Within r²SCAN+SOC, the (11-20) surface of CoNiGeSi3 (space group R3m) (5.8 Å film) is found to have a DOS near EF (about ±0.2 eV) of 0.583 states/eV per atom.
Within optB88-vdW, an isolated sheet of ordered Hf₀.₅Zr₀.₅Se₁.₅Te₀.₅ (space group #11) (1L) (remark: doubtful) is found to have a DOS near EF (about ±0.2 eV) of 0.108 states/eV per atom.
A (110) slab of ScAgCdAl (space group #216) (7.0 Å thin film) was studied in DFT (PBEsol), where its DOS near EF (about ±0.2 eV) equals 0.613 states/eV per atom.
Within DFT-LDA, MnFe5 (space group P2/m) is found to have a DOS near EF (about ±0.2 eV) of 1.191 states/eV per atom, a spin polarisation near the Fermi level of 37.61 % and a maximum site-projected spin moment of 2.061 Bohr magnetons.